DFT results

Al(acac)Cl2 adsorbed on Al-terminated θ-CuAl2(001), acac: acetylacetonate by r2SCAN+rVV10//rev-vdW-DF2 (remark: the same calculation in rev-vdW-DF2 missed its lab check; an adsorbate has partly split) => E_ads (negative if bound) -2.05 eV, ΔE_form, energy zero set by solid Al and CH₄, H₂O, HCl and H₂ gases -0.48 eV
O₂ on the mixed aluminum/cobalt-terminated CoAl (110) surface by RPBE//rev-vdW-DF2 (remark: the same calculation in rev-vdW-DF2 missed its lab check; some starts fell apart, so it may be short-lived) => E_ads (negative if bound) -1.41 eV, energy of formation from H₂O(g) and H₂(g) 3.31 eV
cyclic surface species [CH₂CH₂CH₂CH₂CH₂] on the Al termination of Al₃Ti(110) by rev-vdW-DF2 (remark: this method missed its lab check) => E_ads (negative if bound) -0.39 eV, energy of formation from CH₄(g) and H₂(g) 3.07 eV
WCl₅ on Si(100)-(2×1) with each dimer atom capped by a single F, coverage 0.85 per nm², intact by RPBE-D3//r2SCAN+rVV10 (remark: not checked against measurements) => adsorption energy E_ads (negative = exothermic) -0.31 eV